Computed values

Q: What does r2SCAN give for RuPd2NiSi4 [Pm]?
A: The mean bond length between the Ru site and its 6 nearest neighbours is 2.450 Å.